DFT results

At the EAM (force field) level, W2Mo in P-3m1 (+3% biaxial strain in the (0001) plane) shows an average volume per atom of 16.5 Å³ per atom.